First-principles data

Calculations on SiSb4Se7 in P-3m1 (on the lattice of SiSb4Te7) with r2SCAN+rVV10 yield an average nearest-neighbor distance of 2.868 Å and a first-shell ⟨d⟩ at the Se site of 2.936 Å.
With r²SCAN, we obtain for GaBiO in R-3m (on the lattice of FeBiO) an average nearest-neighbor distance of 2.401 Å and an average of the 4 shortest interatomic distances from the Ga site of 2.037 Å.
Calculations on AuSn4InSb4 in P2 (-1.5% uniaxial strain along [001], other dimensions held) with PBEsol yield an average nearest-neighbor distance of 2.908 Å, a minimum distance from Sb to its nearest neighbors of 2.896 Å and a distance from Sb to its farthest first-shell neighbor of 3.588 Å.
Calculations on Yb2PdPtSb2 in P-4m2 with PBEsol (remark: doubtful) yield an average nearest-neighbor distance of 2.818 Å.
Calculations on Ca2AgGe2 in C2/m (on the lattice of Ca2CuGe2) with r²SCAN yield an average nearest-neighbor distance of 2.720 Å and an average of the 4 shortest interatomic distances from the Ag site of 2.652 Å.
Calculations on ordered HgS0.75Te0.25 in Pm with PBEsol (remark: doubtful) yield an average nearest-neighbor distance of 2.571 Å and a lattice constant c of 7.387 Å.
With HSE06+D3, we obtain for TiS3 in P21/m (+3.6% shear strain between [100] and [010]) an average nearest-neighbor distance of 2.226 Å, a minimum distance from Ti to its nearest neighbors of 2.439 Å and a distance from Ti to its farthest first-shell neighbor of 2.632 Å.
Calculations on B5PAs3Sb in R3m (+1% biaxial strain in the (0001) plane, other dimensions held) with r²SCAN yield an average nearest-neighbor distance of 2.062 Å, a minimum distance from P to its nearest neighbors of 1.956 Å and a distance from P to its farthest first-shell neighbor of 2.087 Å.
With HSE06, we obtain for CsNaZnS2 in C2/c (+3% uniaxial strain along [100], other dimensions held) an average nearest-neighbor distance of 2.697 Å, a minimum distance from S to its nearest neighbors of 2.387 Å and a distance from S to its farthest first-shell neighbor of 2.427 Å.
Calculations on Ba8InN4 in R-3m (on the lattice of Sr8InN4) with r²SCAN yield an average nearest-neighbor distance of 2.724 Å and an average of the 3 shortest interatomic distances from the Ba site of 2.687 Å.
Calculations on Ti2Ir2CoCuAl2 in P-4m2 (spins up-up-down) with PBEsol yield an average nearest-neighbor distance of 2.588 Å.
With r²SCAN, we obtain for Al7NP3As3 in R3m (on the lattice of Ga7NP3As3) an average nearest-neighbor distance of 2.294 Å and a first-shell ⟨d⟩ at the Al site of 2.348 Å.
Calculations on Y4Ag4Se3STe4 in Pm (+5.4% shear strain between [001] and [010]) with HSE06 yield an average nearest-neighbor distance of 2.815 Å, a minimum distance from Se to its nearest neighbors of 2.762 Å and a distance from Se to its farthest first-shell neighbor of 3.421 Å.
Calculations on TiNi6Ga in P4/mmm (+5.4% shear strain between [100] and [001]) with r²SCAN yield an average nearest-neighbor distance of 2.432 Å, a minimum distance from Ti to its nearest neighbors of 2.451 Å and a distance from Ti to its farthest first-shell neighbor of 2.579 Å.
Calculations on InRhCo2C in P4/mmm (on the lattice of MgRhCo2C) with PBEsol yield an average nearest-neighbor distance of 2.055 Å and an average of the 12 shortest interatomic distances from the In site of 2.712 Å.
With r²SCAN, we obtain for TaGa2O4 in Imma (on the lattice of VGa2O4) an average nearest-neighbor distance of 1.929 Å and an average of the 6 shortest interatomic distances from the Ta site of 2.135 Å.
With PBEsol, we obtain for TiMoPdSi3 in Amm2 (on the lattice of TiMoNiSi3) an average nearest-neighbor distance of 2.462 Å and an average of the 6 shortest interatomic distances from the Pd site of 2.477 Å.
Calculations on Al2AsSb in R3m (on the lattice of Ga2AsSb) with r²SCAN yield an average nearest-neighbor distance of 2.519 Å and an average of the 4 shortest interatomic distances from the Al site of 2.561 Å.
With r²SCAN, we obtain for AuBiS in P1 (on the lattice of CuBiS) an average nearest-neighbor distance of 2.425 Å and an average of the 3 shortest interatomic distances from the Au site of 2.583 Å.
Calculations on As2SnTeSe4 in P1 (on the lattice of Sb2SnTeSe4) with PBEsol yield an average nearest-neighbor distance of 2.485 Å and an average of the 3 shortest interatomic distances from the As site of 2.515 Å.
Calculations on Zn4GaAlO7 in P63/mmc (on the lattice of Zn4InAlO7) with r²SCAN yield an average nearest-neighbor distance of 1.971 Å and an average of the 6 shortest interatomic distances from the Ga site of 2.105 Å.
Calculations on ordered HgSe0.2Te0.8 in I-4m2 (+5.4% shear strain between [001] and [110]) with r²SCAN yield an average nearest-neighbor distance of 2.792 Å, a minimum distance from Se to its nearest neighbors of 2.703 Å and a distance from Se to its farthest first-shell neighbor of 2.747 Å.
Calculations on V3PtB4 in Pmmm (+3% biaxial strain in the (001) plane, other dimensions held) with r²SCAN yield an average nearest-neighbor distance of 2.021 Å, a minimum distance from Pt to its nearest neighbors of 2.276 Å and a distance from Pt to its farthest first-shell neighbor of 2.276 Å.
With r²SCAN, we obtain for BaScTi2O6 in P4/mmm (on the lattice of BaLaTi2O6) an average nearest-neighbor distance of 2.112 Å and an average of the 12 shortest interatomic distances from the Sc site of 2.702 Å.